Calculated properties

Q: What does RPBE give for a (010)-oriented surface of CrTiO₃(OH) in Pmc2₁, #26?
A: The energy of hydrogen adsorption with the revised Perdew–Burke–Ernzerhof (RPBE) functional is -0.03 eV.

Task: estimate the RPBE result for a (11-20)-oriented surface of Pb₂GeTe₃ in P3m1, #156 (remark: relaxed again to a volume 10% larger than its try's).
Answer: energy of hydrogen adsorption with the revised Perdew–Burke–Ernzerhof (RPBE) functional 0.82 eV

Q: What does RPBE give for AgZnGa in F-43m, #216 (remark: relaxed again to a volume 10% larger than its try's)?
A: The energy of hydrogen adsorption with the revised Perdew–Burke–Ernzerhof (RPBE) functional is 0.36 eV.

Task: estimate the RPBE result for the (112) surface of HfPt6Sn in P4/mmm.
Answer: energy of hydrogen adsorption with the revised Perdew–Burke–Ernzerhof (RPBE) functional -0.52 eV, energy of sulfur adsorption with the revised Perdew–Burke–Ernzerhof (RPBE) functional -1.63 eV and RPBE adsorption energy difference E_ads(H) − E_ads(S) 1.11 eV

Q: What does RPBE give for a (001)-oriented surface of CaNi₅Zn₇ in Imm2, #44 (remark: relaxed again to a volume 8% larger than its try's)?
A: The energy of hydrogen adsorption with the revised Perdew–Burke–Ernzerhof (RPBE) functional is -0.57 eV, the energy of sulfur adsorption with the revised Perdew–Burke–Ernzerhof (RPBE) functional is -2.06 eV and the RPBE adsorption energy difference E_ads(H) − E_ads(S) is 1.49 eV.

Q: What does RPBE give for a (010)-oriented surface of Mg₇Hf₂Ni₂ in Cmmm, #65 (slab: large)?
A: The energy of hydrogen adsorption with the revised Perdew–Burke–Ernzerhof (RPBE) functional is -0.11 eV.

Task: estimate the RPBE result for Ti₂Sn₃ in Cmce, #64 (remark: −0.55 eV and +0.06 eV on other faces).
Answer: energy of hydrogen adsorption with the revised Perdew–Burke–Ernzerhof (RPBE) functional -0.63 eV

Q: What does RPBE give for Ti₃ON in R3c, #161?
A: The energy of hydrogen adsorption with the revised Perdew–Burke–Ernzerhof (RPBE) functional is -0.89 eV.

Q: What does RPBE give for SrMg₉In₃ in C2/m, #12?
A: The energy of hydrogen adsorption with the revised Perdew–Burke–Ernzerhof (RPBE) functional is -0.16 eV.

Q: What does RPBE give for a (010)-oriented surface of Ti₂ZnN in Cmcm, #63?
A: The energy of hydrogen adsorption with the revised Perdew–Burke–Ernzerhof (RPBE) functional is -0.481 eV.

Task: estimate the RPBE result for a (101)-oriented surface of CuAl2-type iron digermanide (slab: large).
Answer: energy of hydrogen adsorption with the revised Perdew–Burke–Ernzerhof (RPBE) functional 0.082 eV

Task: estimate the RPBE result for a (001)-oriented surface of Y₅AgTe₄ in I4/m, #87.
Answer: energy of hydrogen adsorption with the revised Perdew–Burke–Ernzerhof (RPBE) functional -0.34 eV

Q: What does RPBE give for a (010)-oriented surface of Bi₄TeS₅ in Cm, #8?
A: The energy of hydrogen adsorption with the revised Perdew–Burke–Ernzerhof (RPBE) functional is 0.36 eV.

Task: estimate the RPBE result for a (110)-oriented surface of Fe₅Co₄ in I4/mmm, #139.
Answer: energy of hydrogen adsorption with the revised Perdew–Burke–Ernzerhof (RPBE) functional -0.461 eV, CO adsorption energy using the revised PBE functional of Hammer, Hansen and Nørskov -1.37 eV and RPBE ΔΔE_ads (H − CO) 0.91 eV

Q: What does RPBE give for a (0001)-oriented surface of CePt₄B in P6/mmm, #191?
A: The energy of hydrogen adsorption with the revised Perdew–Burke–Ernzerhof (RPBE) functional is -0.48 eV, the energy of sulfur adsorption with the revised Perdew–Burke–Ernzerhof (RPBE) functional is -1.819 eV and the RPBE adsorption energy difference E_ads(H) − E_ads(S) is 1.34 eV.

Task: estimate the RPBE result for a (110)-oriented surface of WRu₂Zn in Fm-3m, #225.
Answer: energy of hydrogen adsorption with the revised Perdew–Burke–Ernzerhof (RPBE) functional -0.51 eV, CO adsorption energy using the revised PBE functional of Hammer, Hansen and Nørskov -1.841 eV and RPBE ΔΔE_ads (H − CO) 1.34 eV

Task: estimate the RPBE result for a (131)-oriented surface of Zr₂CdIn₃ in Cmmm, #65.
Answer: energy of hydrogen adsorption with the revised Perdew–Burke–Ernzerhof (RPBE) functional -0.68 eV

Q: What does RPBE give for Er2Pd5Au5 in C2/m?
A: The energy of hydrogen adsorption with the revised Perdew–Burke–Ernzerhof (RPBE) functional is -0.30 eV.

Q: What does RPBE give for a (10-10)-oriented surface of Ti₅Ga₃Al in P6₃/mcm, #193 (slab: large)?
A: The energy of hydrogen adsorption with the revised Perdew–Burke–Ernzerhof (RPBE) functional is -1.115 eV.

Task: estimate the RPBE result for a (110)-oriented surface of CsCl-type ScPt.
Answer: energy of hydrogen adsorption with the revised Perdew–Burke–Ernzerhof (RPBE) functional -0.31 eV, energy of sulfur adsorption with the revised Perdew–Burke–Ernzerhof (RPBE) functional -2.13 eV and RPBE adsorption energy difference E_ads(H) − E_ads(S) 1.82 eV

Q: What does RPBE give for a (10-10)-oriented surface of B4 zinc oxide (remark: relaxed again to a volume 8% larger than its try's)?
A: The energy of hydrogen adsorption with the revised Perdew–Burke–Ernzerhof (RPBE) functional is 0.18 eV.

Task: estimate the RPBE result for a (010)-oriented surface of NaHf₄N₅ in Immm, #71.
Answer: energy of hydrogen adsorption with the revised Perdew–Burke–Ernzerhof (RPBE) functional -0.24 eV, OH adsorption energy using the revised PBE functional of Hammer, Hansen and Nørskov -1.462 eV and RPBE ΔΔE_ads (H − OH) 1.22 eV

Task: estimate the RPBE result for a (110)-oriented surface of chalcopyrite copper aluminum diselenide in I-42d, #122.
Answer: energy of hydrogen adsorption with the revised Perdew–Burke–Ernzerhof (RPBE) functional 0.57 eV

Q: What does RPBE give for a (001)-oriented surface of Ba₄ZnSi₃ in Pmm2, #25?
A: The energy of hydrogen adsorption with the revised Perdew–Burke–Ernzerhof (RPBE) functional is -0.39 eV.